When a single N atom adsorbed on Ni(100) is calculated with r²SCAN+rVV10 (remark: not checked against measurements), the adsorption energy from the free atom (negative if bound) is -5.984 eV.

We ran HSE06 on the complex formed by a Cl dopant on a C site and a Si antisite on the C site in 4H-SiC (4H polytype, charge +2, spin 1/2, on the hexagonal site of C and the quasi-cubic site of C, about Cs symmetry, nucleus: C with 4 Si at 1.87 to 1.89 Å, 4.38 Å from the atom with the most spin) and found that its principal ¹³C hyperfine value (smallest in size) is 22.9 MHz, its principal ¹³C hyperfine value (middle in size) is 23.0 MHz, its principal ¹³C hyperfine value (largest in size) is 27.8 MHz and its core-polarization part of the isotropic ¹³C hyperfine coupling is -1.13 MHz.

When a Mo atom (in Cl4MoO; bonded to O and 4 Cl, and to N and 2 Ta of the surface) of reacted MoOCl4 (split into Cl4Mo (on N and Ta) and O (on Ta)) on clean, distorted cubic TaN(100) surface (coverage 0.65 × 10¹⁴ cm⁻²) is calculated with RPBE ΔSCF on r²SCAN+rVV10 geometries (remark: not checked against measurements; the thin slab distorts; the surface is metastable, as it has a lower form; the slab is probably too thin, so it may be 0.4 eV off; other products may be lower; less sure for a transition metal in a compound), the core-level Mo 3d5/2 binding-energy shift (relative to Mo bonded to O and 4 Cl in gaseous MoOCl4, after adding the adsorbate-free surface's work function) is -7.96 eV.

When the band of the antisymmetric Si-O stretch of O bonded to two Si (one mode per cell) at the reacting site before the step O-SiMe3* + AlCl3 → O-AlCl2* + SiMe3Cl (earlier: SiMe3(NMe2) binds at O-H and loses NMe2 as HNMe2) on SiO2(101) (α-cristobalite, 4.9 single silanols/nm²) (simulation cell of 1.6 nm²) is calculated with PBEsol, the mean length of the stretching bonds is 1.637 Å.

We ran HSE06 on polar orthorhombic (Pca21) Hf0.5Zr0.5O2 with Ba on 6.25% of the cation sites and W on 6.25% of the cation sites (stress-free, one quasi-random Hf14Zr14Ba2W2O64 cell) (remark: not checked against measurements) and found that its mean optical permittivity is 4.56.

When the complex formed by a N dopant on an O site and a N dopant on an O site in HfZrO4 in Pc, no. 7 (polar orthorhombic phase, Hf and Zr in alternate (001) planes, charge -1, spin 1/2, on the O site with 2 Hf and 1 Zr at a mean 2.11 Å and the O site with 2 Hf and 2 Zr at a mean 2.19 Å, about C1 symmetry, nucleus: Hf with 1 N at 2.10 Å and 6 O at 2.11 to 2.25 Å, 2.1 Å from the atom with the most spin) is calculated with HSE06 (remark: this charge is never the stable one), the net spin on the atom (in its Voronoi cell) is 0.000 electrons, the net s spin on the atom (in its PAW sphere) is -0.001 electrons and the net d spin on the atom (in its PAW sphere) is -0.003 electrons.

When the reaction MoO(acac)2* → Mo(acac)2* + O* on Mo(111) (acac: acetylacetonate) is calculated with RPBE//rev-vdW-DF2, the activation barrier from the adsorbed reactant is 0.62 eV.

When a Si dopant on an O site in wurtzite ZnO (using elemental reference phases for the atomic chemical potentials) is calculated with r²SCAN with HSE06 band edges (remark: an unsure finite-size correction; not checked against measurements), the formation energy with Fermi level in mid gap is 2.87 eV and the most stable charge with Fermi level in mid gap is 4 e.

When the band of the symmetric Si-N stretch of NH bonded to two Si (mixed with the motion of the slab's own bonds; one mode per cell) at the reacting site after the step N-H* + SiCl4 → N-SiCl3* + HCl on β-Si3N4(0001) with 6.0 NH2 and 6.0 NH per nm² (1.5 nm² cell) is calculated with r²SCAN+rVV10 (remark: not checked against measurements; the product may have lower forms; less sure, as it couples to atoms that were held), the infrared intensity (per cell, field normal to the surface) is 8.8 km/mol.

We ran r²SCAN ΔSCF on the complex formed by a Mg dopant on a Zr site and a Ti dopant on a Zr site in monoclinic ZrO2 in P21/c, no. 14 (charge -2, atom: Ti with 7 O at 1.80 to 2.39 Å, part of the defect) (remark: such values missed their lab check, which had only other elements) and found that its core-level Ti 2p binding-energy shift (relative to Ti on Zr's site at charge 0) is -0.55 eV, its initial-state part of the Ti 2p shift (relative to Ti on Zr's site at charge 0) is -0.67 eV and its final-state (screening) part of the Ti 2p shift (relative to Ti on Zr's site at charge 0) is 0.12 eV.

When the aqueous oxidation of the Si-H bond of SiH(CH3)2-H (a cluster model of hydrogen-rich SiC or SiCO) by H2O2 (3 further explicit waters, etchant at 1 mol/L, one-step oxidation) is calculated with PBE0-D3(BJ)/SMD//B3LYP-D4 (remark: this method missed its lab check), the Gibbs energy barrier at 25 °C (largest rise from the reactants or any minimum reached first) is 139.7 kJ/mol and the log10 of the Eyring rate per bond in s⁻¹ (25 °C, 1 mol/L of etchant) is -11.7.

When CdSe in F-43m, no. 216 (under uniaxial tension along [111], all other stress components relaxed) is calculated with r²SCAN, the transverse strain (perpendicular to the load and to [1-10], at 15% tensile strain) is -3.3 %, the transverse strain (perpendicular to the load and to [1-10], at 16.4% tensile strain) is -3.3 %, the transverse strain (perpendicular to the load and to [1-10], at 17.5% tensile strain) is -3.3 %, the transverse strain (perpendicular to the load and to [1-10], at 18.1% tensile strain) is -3.1 %, the transverse strain (perpendicular to the load and to [1-10], at 18.8% tensile strain) is -3.0 % and the transverse strain (perpendicular to the load and to [1-10], at 20% tensile strain) is -2.6 %.

We ran rev-vdW-DF2 on the band of the N-C stretch of CH2 bonded to C and N (mixed with the N-C stretch of CH3 bonded to N; the higher in wavenumber of 2 such; 3 modes per cell) at the reacting site after the step Si-H* + Hf(NEtMe)4 → Si-Hf(NEtMe)3* + HNEtMe on Si(100)-(2×1):H with one H bonded to each Si of every dimer (simulation cell of 1.2 nm²) (remark: the product may have lower forms) and found that its harmonic wavenumber (intensity-weighted mean) is 1154 cm-1.

We ran r²SCAN on an O atom (bonded to 2 Ga and 1 Zn; 2.98 Å from the defect) at an O vacancy holding two H (charge 0; as two H on metals; the missing O was bonded to 3 Ga; nearest metals Ga at 1.8 Å, Ga at 2.1 Å, Ga at 2.2 Å, Ga at 3.1 Å and Zn at 3.4 Å) in amorphous Ga-Zn oxide (Ga:Zn = 5:1) (remark: not checked against measurements; a learned potential made the glass; with the core hole its sign may differ) and found that its initial-state O 1s binding-energy shift (relative to its element's mean in the defect-free film) is -0.19 eV and its initial-state O 1s binding-energy shift (relative to the same atom without the defect) is 0.08 eV.

When an isolated W adatom on a pseudomorphic Pt monolayer on Ir(111) is calculated with transition-state theory on PBEsol (remark: not checked against measurements; the added element's arrangement is assumed; the prefactor is assumed, and may be tenfold off), the rate per path of exchange with a surface atom (25 °C) is 7.2e-05 s⁻¹, the rate per path of exchange with a surface atom (100 °C) is 0.23 s⁻¹, the rate per path of exchange with a surface atom (250 °C) is 2400 s⁻¹ and the rate per path of exchange with a surface atom (400 °C) is 440000 s⁻¹.

We ran r²SCAN on an In atom (bonded to 5 O; 3.14 Å from the defect) at interstitial H (charge -1; as H on metal; nearest metals Zn at 1.7 Å, Zn at 1.8 Å, Zn at 2.9 Å, Zn at 2.9 Å and In at 3.1 Å) in amorphous oxide with a metal composition of In:Ga:Zn = 5:1:6 (remark: such values missed their lab check, which had only other elements; a learned potential made the glass; usually not the lowest form at this charge) and found that its quadrupole coupling C_Q of ¹¹⁵In is 198 MHz and its field-gradient asymmetry η is 0.43.

We ran HSE06 on an oxygen divacancy in rutile GeO2 in P42/mnm, no. 136 (charge +1, spin 1/2, about C2h symmetry, nucleus: O with 3 Ge at 1.86 to 1.87 Å, 1.86 Å from the atom with the most spin, mean of 2 alike) and found that its net p spin on the atom (in its PAW sphere) is 0.033 electrons.

We ran r²SCAN+rVV10 on Co/V(110), single adatom at a close-packed step (remark: the adatom is metastable, as it's lower once it enters or rearranges the surface; the program warned about an electronic state; functionals disagree on its spin) and found that its energy at the step's foot relative to the terrace is -0.369 eV.

We ran HSE06 on Cl on O's site in cubic Y2O3 in Ia-3 (charge 0, spin 1/2, about C1 symmetry, nucleus: Y with 6 O at 2.24 to 2.38 Å, 3.65 Å from the atom with the most spin) (remark: hardly checked against measurements for such a metal; the orbital term is left out, and may be large; the isotropic part lacks core polarization) and found that its isotropic ⁸⁹Y hyperfine coupling a is -15.8 MHz and its axial ⁸⁹Y hyperfine coupling b (A∥ = a + 2b) is -2.49 MHz.

We ran r²SCAN+rVV10//rev-vdW-DF2 on AlCl2F adsorbed on the F-precovered (11.7 nm⁻²), Al/Ir-terminated IrAl(110) surface (A = 1.02 nm²) (remark: the same calculation in rev-vdW-DF2 missed its lab check on clean surfaces; the surface itself rearranges; an adsorbed state may be short-lived; the layer has a lower arrangement that the search missed; may include a further rebuilding of the surface) and found that its adsorption energy (negative if bound) is -2.22 eV.

When a suspended (11-20)-oriented film, 1.13 nm in thickness, of MoP in P-6m2, no. 187 (7 layers of atoms, upper face decorated with ordered hydrogen adatoms at an areal density of 5.6 nm⁻²) is calculated with r²SCAN (remark: magnetic here, unlike the bulk, perhaps spuriously), the relaxed interlayer spacing (layers 1 and 2 from the top) is 1.607 Å, the relaxed interlayer spacing (layers 2 and 3 from the top) is 1.598 Å and the relaxed interlayer spacing (layers 3 and 4 from the top) is 1.628 Å.

When a Ga atom (bonded to 4 O; 3.39 Å from the defect) at an O vacancy holding one H (charge +1; as H on metal; the missing O was bonded to 1 In and 2 Ga; nearest metals Ga at 1.8 Å, In at 2.3 Å, Ga at 3.0 Å, Ga at 3.6 Å and Ga at 3.7 Å) in amorphous In-Ga oxide (In:Ga = 1:5) is calculated with r²SCAN (remark: such values missed their lab check; a learned potential made the glass; includes a lasting rearrangement of the glass), the quadrupole coupling C_Q of ⁷¹Ga is -18.1 MHz and the field-gradient asymmetry η is 0.57.

We ran HSE06 on a Sn-vacancy complex in cubic diamond (C) (M_tot = 2 μ_B at q = 0, M_tot = 1 μ_B at q = -1) (remark: such values missed their lab check) and found that its emission width at 0 K (electron capture at charge 0) is 0.15 eV and its emission width at 0 K (hole capture at charge -1) is 0.15 eV.

When gaseous SnCl2Br (name: bromodichlorotin) is calculated with binary-encounter-Bethe (BEB) theory on G0W0 levels//ωB97X-D3(BJ) (remark: this method missed its lab check), the peak total electron-impact ionization cross section is 14.9 Å².

We ran transition-state theory on PBEsol with r²SCAN+rVV10's prefactor on a single Al adatom on Al(111) with Pd in a quarter of its top layer (remark: not checked against measurements; the added element's arrangement is assumed; the prefactor is assumed, and may be tenfold off) and found that its rate per path of exchange with a surface atom (25 °C) is 1.1e+08 s⁻¹, its rate per path of exchange with a surface atom (100 °C) is 1e+09 s⁻¹, its rate per path of exchange with a surface atom (250 °C) is 1.3e+10 s⁻¹ and its rate per path of exchange with a surface atom (400 °C) is 5.5e+10 s⁻¹.

When an extra Ge atom in hydrogenated amorphous carbon (a-C:H) with 36% H (Fermi level at mid-gap) is calculated with DD-PBE0 on r²SCAN geometries (remark: not checked against measurements; the glass is a bond-switching model; no lower charge was tried), the most stable charge state is 0.00 e.

When the ligand transfer F* + TiCl4 → Cl* + TiFCl3, which hands Cl to a top Ga atom (originally bonded to 5 F) on 5-coordinated surface site of GaF3 (01-12) (cell area 2.01 nm²) is calculated with RPBE//r²SCAN+rVV10 (remark: not checked against measurements), the energy of the most strongly bound state found (relative to the separated reactants) is -0.17 eV.

When Pca2₁ ZrO2 with 12.5% Ga on cation sites, compensated by vacancies on 3.12% of O sites ((111)-oriented film at 0% biaxial strain, single Zr28Ga4O62 special quasirandom structure) is calculated with r²SCAN+rVV10 (remark: the polar phase is strongly distorted), the mean Born effective charge of Ga is 3.44 e, the mean Born effective charge of Zr is 5.29 e and the mean Born effective charge of O is -2.61 e.

When the aqueous cleavage of the Si-N bond of Si(OH)3-NHSi(NH2)3 (a cluster model of silicon nitride) by HF2⁻ (3 further explicit waters, etchant at 1 mol/L, associative path) is calculated with PBE0-D3(BJ)/SMD//B3LYP-D4 (remark: this method missed its lab check; the vibrations don't confirm a saddle), the Gibbs energy of the second transition state relative to the separated reactants (Si-N breaks, 25 °C) is 12.6 kJ/mol.

We ran ωB97X-D3(BJ) on the transition state for conversion of Hf(CH3O)(OH)3 and H2O into Hf(OH)4 and CH3OH by homogeneous vapor-phase protonolysis (on the S = 0 spin surface) and found that its Hf-O distance (breaking bond) is 2.17 Å, its Hf-O Mayer bond order (breaking bond) is 0.54, its H-O distance (breaking bond) is 1.26 Å, its H-O Mayer bond order (breaking bond) is 0.44, its Hf-O distance (forming bond) is 2.20 Å and its Hf-O Mayer bond order (forming bond) is 0.57.

When the band of the Mo-Cl stretch of Cl bonded to Mo (mixed with the skeletal bend at Mo bonded to Cl, Ge and two O; one mode per cell) at the reacting site after the step Ge-H* + MoO2Cl2 → Ge-MoO2Cl* + HCl on hydrogen-terminated germanium (111) with one hydrogen atom on every surface atom (simulation cell of 1.2 nm²) is calculated with rev-vdW-DF2 (remark: the product may have lower forms), the harmonic wavenumber is 424 cm-1.

When the complex formed by a Ca dopant on a Ga site and a Mg dopant on a Ga site in wurtzite GaN in P63mc, no. 186 (charge -1, spin 1/2, about Cs symmetry, nucleus: Ga with 4 N at 1.94 to 1.95 Å, 3.35 Å from the atom with the most spin) is calculated with HSE06 (remark: the isotropic part lacks core polarization), the principal ⁶⁹Ga hyperfine value (smallest in size) is -7.85 MHz, the principal ⁶⁹Ga hyperfine value (middle in size) is -9.16 MHz and the principal ⁶⁹Ga hyperfine value (largest in size) is -9.64 MHz.